First-principles data

| Compound | Space group | System | Functional | Remark | Result |
|---|---|---|---|---|---|
| Nb2O5 (amorphous) | - | one He atom, at the TS, bottleneck of one cell, ring = 6 Nb + 6 O, d(bottleneck center–nearest atom) = 1.95 Å in the unperturbed host, guest–host d_min = 2.25 Å for He···O | r2SCAN+rVV10 | a learned potential made the glass | highest harmonic frequency of the guest (host atoms fixed) 550 1/cm; 2nd highest harmonic vibrational wavenumber of the guest in the rigid glass 400 1/cm |
| hafnium oxide (HfO2) | P21/c | baddeleyite, a < b < c, β = 100°, (100) biaxial loading, εxx = εyy > 0, σzz = 0 with z normal to the plane | r²SCAN | - | true stress averaged over the two in-plane directions at ε_biax = 0.8% 3.42 GPa; true stress averaged over the two in-plane directions at ε_biax = 2% 8.22 GPa; true stress averaged over the two in-plane directions at ε_biax = 3% 11.7 GPa; true stress averaged over the two in-plane directions at ε_biax = 4% 14.5 GPa; true stress averaged over the two in-plane directions at ε_biax = 4.8% 15.7 GPa; true stress averaged over the two in-plane directions at ε_biax = 5% 15.7 GPa |
| Si(100)-(2×1), with one H on each dimer atom | - | etch step (*Ge)2(*GeH)SiF + HF(g) → (*Ge)(*GeH)SiF2 + *GeH (HF breaking the Si-Ge back bond; Ge in place of three of the site's Si neighbours), 1.18 nm² cell | transition-state theory on r2SCAN+rVV10 | this method missed its lab check on barriers | log10 of the rate of passing over the activation barrier in s⁻¹ per available site, gas reactant at 1 Torr, 25 °C -14.6; log10 of the rate of passing over the activation barrier in s⁻¹ per available site, gas reactant at 1 Torr, 250 °C -7.0; log10 of the rate of passing over the activation barrier in s⁻¹ per available site, gas reactant at 1 Torr, 600 °C -2.9; log10 of the first-order rate constant in s⁻¹ for reaction of the adsorbed reactant at 25 °C -10.7; log10 of the first-order rate constant in s⁻¹ for reaction of the adsorbed reactant at 250 °C -0.9; log10 of the first-order rate constant in s⁻¹ for reaction of the adsorbed reactant at 600 °C 4.3 |
| the reaction MoCp(CO)2(NO)* → MoCp(CO)2* + NO* on Mo(321) | - | - | r2SCAN+rVV10//rev-vdW-DF2 | this method puts whole depositions too far uphill | reaction energy with each species adsorbed separately -0.25 eV |
| gas-phase dissociation TiCp(NH2)⁺ → Ti(NH2)⁺ + Cp | - | - | ωB97M-V//ωB97X-D3(BJ) | not checked against measurements; unsure, as CCSD(T) disagrees | dissociation energy D_0 4.54 eV |
| reaction NH* → H* + N* on Si-terminated TiSi(210) (axes b < c < a) | - | - | r2SCAN+rVV10//rev-vdW-DF2 | not checked against measurements | reaction energy with each species adsorbed separately 0.36 eV |
| amorphous SiO2 surface with an OH density of 4.1 nm⁻² | - | reaction O-H* + O-AlEt2* → (O)2AlEt* + C2H6 (later ligand exchange; following O-H* + AlEt3 → O-AlEt2* + C2H6; the grafted Al is bonded to one O and one OH of the surface), lateral cell area of 1.45 nm² | ωB97M-V//r2SCAN+rVV10 with a CCSD(T) cluster correction | r2SCAN+rVV10 missed its lab check on barriers; a higher saddle may lie on the way; one patch of a glass that a learned potential made | activation energy Ea 0.62 eV; reverse reaction barrier relative to the adsorbed product state 1.82 eV |
| a-InGaZnO4 | - | O atom (neighbours Ga at 1.85 Å (which has 4 O), Zn at 1.87 Å (3 O), In at 2.27 Å (6 O), In at 2.39 Å (6 O); 3.02 Å from the defect) at an O vacancy (charge 0; the missing O was bonded to 2 Ga and 1 Zn; nearest metals Ga at 1.6 Å, Ga at 1.6 Å, Zn at 2.0 Å, Zn at 3.8 Å and In at 3.8 Å) | HSE06 on r2SCAN geometries | such values missed their lab check; a learned potential made the glass | ¹⁷O quadrupolar coupling constant C_Q 3.31 MHz; electric field gradient asymmetry parameter 0.35 |
| bond-breaking step that turns adsorbed C2H5 into adsorbed CH3CH plus hydrogen adatom on Al/Rh-terminated RhAl(110) | - | - | rev-vdW-DF2 | - | transition-state C–H bond length for the bond being broken 1.68 Å; rigid-slab imaginary frequency at the first-order saddle point, given as a positive number 711 1/cm; net atomic Bader charges summed over the adsorbate in the transition state -0.41 e; change in forward activation energy on including zero-point energy -0.15 eV |
| additional tin atom in the amorphous InGaZnO4 matrix | - | defect charge +4, EF at mid-gap, mean over cells (lowest-energy site in each) | r2SCAN+rVV10 on r2SCAN geometries | not checked against measurements; a learned potential made the glass | incorporation energy with respect to bulk Sn -3.59 eV; solution energy relative to a free Sn atom -6.97 eV |
| gas-phase dissociative electron attachment e⁻ + InMe2(NSi2H6) → InMe(NSi2H6)⁻ + CH3 | - | - | CCSD(T)//ωB97X-D3(BJ) | not checked against measurements | 0 K thermochemical limit for the reaction 0.50 eV |
| otherwise clean GaAs(001)-β2(2×4) surface | - | reaction Ga(CH3)2* → GaCH3* + CH3* (decomposition of an adsorbed fragment; the group's CH3 moves to a surface Ga atom that is two bonds from its site, and its Ga atom bonds to a surface As atom that is bonded to its site) at a threefold atom at the trench's edge and the dimer atom that it bears (Ga-CH3 and As-Ga(CH3)2), lateral cell area of 2.55 nm² | RPBE//r2SCAN+rVV10 | r2SCAN+rVV10 missed its lab check on barriers; the surface rearranged as it relaxed | activation energy Ea 1.32 eV; ΔE‡_rev 0.99 eV |
| gas-phase dissociation MoCl3(OtBu)⁻ → MoCl3 + OtBu⁻ | - | - | ωB97M-V//ωB97X-D3(BJ) | not checked against measurements | dissociation energy D_0 4.01 eV |
| titanium silicide (TiSi2) | Fddd | Pd substituting for Si | r²SCAN | - | QTAIM atomic charge q(Pd) -0.90 e; Pd magnetic moment 0.0 μB; V_rel 5.9 Å³; closest Pd-Si contact 2.53 Å; closest Pd-Ti contact 2.65 Å |
| first intermediate in the aqueous cleavage of the W-O bond of WO2(OH)-OWO2OH (a cluster model of WO3) by HF with H3O⁺ | - | 3 further explicit waters, etchant at 1 mol/L, its parts already together, a path on which the metal first binds the new group; at this point: with the bond whole and a new group other than water on the metal | B3LYP-D4/C-PCM | - | interatomic distance r(W-O) for the bond to the departing group 1.829 Å; internuclear separation R(W–F) of the new bond 1.922 Å; new bond–leaving group bond angle 152 ° |
| amorphous Ga-Zn oxide (Ga:Zn = 1:2) | - | O atom (bonded to 1 Ga and 2 Zn at 1.81 to 1.95 Å), defect-free, quenched sample 2 | r2SCAN with semicore states | such values missed their lab check; a learned potential made the glass | ¹⁷O quadrupolar coupling constant C_Q 4.43 MHz |
| gaseous TiF2(OH)2 | - | name: difluorodihydroxotitanium | binary-encounter-Bethe (BEB) theory on Hartree-Fock orbitals with an ωB97M-V threshold | not checked against measurements; Hartree-Fock's electronic state may differ from DFT's | total ionization cross section at an incident electron energy of 200 eV 7.41 Å²; total ionization cross section at an incident electron energy of 500 eV 4.85 Å²; total ionization cross section at an incident electron energy of 1000 eV 3.08 Å² |
| zinc-blende SiGe | - | F interstitial defect adjacent to a missing Ge atom, an ordered alloy, charge -1, spin 1, about Cs symmetry, nucleus: Si with 4 Ge at 2.39 to 2.40 Å, 2.39 Å from the atom with the most spin, mean of 2 alike | HSE06 | - | Voronoi spin population of the atom 0.038 electrons; atomic s spin population ρs (PAW sphere) 0.001 electrons; p contribution to the site's PAW-sphere spin magnetisation 0.007 electrons; d-orbital spin population in the atom's PAW sphere 0.003 electrons |
| electron-attachment-induced OH loss from gas-phase SbO2(OH) giving SbO2⁻ | - | - | PBE0-D3(BJ)//ωB97X-D3(BJ) | not checked against measurements | 0 K thermochemical limit for the reaction -0.70 eV |
| InGaZnO4 (R3m) with W on 6.25% of the In sites (7.7×10²⁰ cm⁻³) | - | crystal with Ga and Zn in separate layers, periodic array of neutral dopants, at the undoped r2SCAN lattice, site symmetry 3m, no spin-orbit coupling | TASK on r2SCAN geometries | not checked against measurements; one dopant per cell can't show mixed charge states; dopant states pin the Fermi level, so the carrier count is an estimate | free-electron-to-donor ratio n/ND 0.25 |
| a-In–Ga–Zn–O with cation ratio In:Ga:Zn = 1:2:1 | - | H atom (neighbours In at 1.82 Å (which has 5 O), In at 2.00 Å (5 O); nearest O at 2.74 and 2.76 Å) at an O vacancy holding two H (charge 0; as two H on metals; the missing O was bonded to 3 In; nearest metals In at 2.1 Å, In at 2.1 Å, In at 2.1 Å, Ga at 3.2 Å and Zn at 3.7 Å) | LAK on r2SCAN geometries | such values missed their lab check, which had only other elements; a learned potential made the glass | electric quadrupole coupling constant C_Q of the ²H nucleus 0.042 MHz; electric field gradient asymmetry parameter 0.75 |
| W(110) (clean surface) | - | reaction SiH(NMe2)3 → Si(NMe2)3* + H* (SiH(NMe2)3 = tris(dimethylamino)silane) at a full inhibitor layer of aniline (bound by aniline → C6H6N* + ½ H2; 2.0 per nm²), less one molecule per cell,, in-plane cell area 1.48 nm², pressure of the gas 10 Pa | transition-state theory on rev-vdW-DF2//r2SCAN+rVV10 | not checked against measurements; from a constrained structure, not a true saddle; with estimated vibrations | log10 of the reverse rate constant in s⁻¹ at 250 °C 9.9; log10 of the fraction of impinging molecules that react at 250 °C 0.0 |
| atomic Ru adsorbed on Ru(0001) precovered with 9.8 CO per nm² | - | lateral cell area: 1.02 nm² | optB88-vdW//rev-vdW-DF2 | the same calculation in rev-vdW-DF2 missed its lab check on clean surfaces | formation energy relative to Ru(s) 1.41 eV; change in adsorbate binding energy from the clean surface (positive = weakened, negative = strengthened) 0.15 eV |
| gaseous FeCp(CO) | - | name: carbonyl(cyclopentadienyl)iron | ωB97M-V//ωB97X-D3(BJ) | a ground state's spin is unsure | adiabatic ionization energy 6.94 eV |
| the reaction AlI2* → AlI* + I* on Al-terminated Al3Ti(110) | - | - | rev-vdW-DF2 | - | transition-state Al–I bond length for the bond being broken 3.38 Å; rigid-slab imaginary frequency at the first-order saddle point, given as a positive number 23 1/cm; net atomic Bader charges summed over the adsorbate in the transition state -0.84 e; change in forward activation energy on including zero-point energy -0.01 eV |
| Si–Cl hydrolysis of SiH3-Cl (aqueous, HF-assisted) | - | extra explicit waters: 3, etchant: 1 M, mechanism: associative | DLPNO-CCSD(T)/CBS//B3LYP-D4 plus ωB97M-V/SMD solvation | this method missed its lab check | Gibbs free energy of activation ΔG‡ at 25 °C for the greatest climb from the reactants or any previously reached minimum 45.1 kJ mol⁻¹; lg(k/s⁻¹) per bond from Eyring theory at 25 °C and c(etchant) = 1 mol/L 4.9 |
| the gas-phase dissociative electron attachment e⁻ + HfCl3(dmp) → HfCl3 + dmp⁻ | - | dmp: 3-dimethylaminopropyl | ωB97M-V//ωB97X-D3(BJ) | not checked against measurements | 0 K thermochemical limit for the reaction 4.18 eV |
| a-In–Ga–Zn–O with cation ratio In:Ga:Zn = 4:1:1 | - | O atom (bonded to 2 In, 1 Ga and 1 Zn; 2.94 Å from the defect) at an O vacancy (charge +2; the missing O was bonded to 2 In, 1 Ga and 1 Zn; nearest metals Ga at 2.3 Å, In at 2.3 Å, In at 2.5 Å, Zn at 2.7 Å and In at 3.6 Å) | HSE06 on r2SCAN geometries | such values missed their lab check; a learned potential made the glass; includes a lasting rearrangement of the glass; the sign means little, as η is near 1 | ¹⁷O quadrupolar coupling constant C_Q 2.79 MHz |
| bare GaN(10-10) | - | etch step CHF3(g) → CF2 (near the surface, with no covalent bond to it) + F (on 1 Ga) + H (on 1 N) (CHF3 breaking its C-F bond), 0.99 nm² cell | transition-state theory on r2SCAN+rVV10 | not checked against measurements | log₁₀[r(1 Torr, 25 °C)/s⁻¹] for reaction from the gas phase (r per free site) 2.5; log₁₀[r(1 Torr, 250 °C)/s⁻¹] for reaction from the gas phase (r per free site) 2.4; log₁₀[r(1 Torr, 600 °C)/s⁻¹] for reaction from the gas phase (r per free site) 2.6; base-10 logarithm of the first-order rate constant in s⁻¹ for reaction of the adsorbed reactant at 25 °C 3.9; base-10 logarithm of the first-order rate constant in s⁻¹ for reaction of the adsorbed reactant at 250 °C 7.8; base-10 logarithm of the first-order rate constant in s⁻¹ for reaction of the adsorbed reactant at 600 °C 9.9 |
| wurtzite Al0.67Sc0.33N(0001) sandwiched between short-circuited Ti(0001) electrodes | - | 8 cation planes thick, ordered alloy with zigzag chains of the rarer cation, hcp Ti strained to fit the film, single domain, at the interface that the polarization points away from | r2SCAN+rVV10 | not checked against measurements; an electrode reconstructed; an interface reacted | surface density of contacts between the film's Sc and the electrode's Ti 21.7 per nm²; length of the shortest contact between scandium in the film and titanium in the electrode 2.87 Å; mean interfacial bond length between film Sc and electrode Ti 3.26 Å |
| OH/NH-covered β-Si3N4(0001), with 6.0 OH nm⁻² and 6.0 NH nm⁻² | - | H2O adsorbed on a full inhibitor layer of bis(dimethylamino)dimethylsilane (bound by SiMe2(NMe2)2 + H* → SiC4H12N* + C2H7N; 2.0 per nm²), slab cell with a surface area of 1.50 nm² | transition-state theory on r2SCAN+rVV10 | this method missed its lab check on layers' densities and losses; the slab has a lower form | log10(k_des/s⁻¹) for molecular desorption at 150 °C 12.8 |
| gas-phase dissociative ionization e⁻ + nBuNH2 → CH3CH2CH2CH2NH⁺ (rearranged) + H + 2 e⁻ | - | parent molecule: butylamine | B2GP-PLYP-D3(BJ)//ωB97X-D3(BJ) | this method's mean absolute error is over its lab check's limit | 0 K thermochemical limit for the reaction 9.26 eV |